First-principles data

Calculations on C20H14Br2 [P2_1/c, monoclinic] with r²SCAN+rVV10 yield an average net Bader charge per C atom of -0.02 e, an average net Bader charge per H atom of 0.05 e and an average net Bader charge per Br atom of -0.09 e.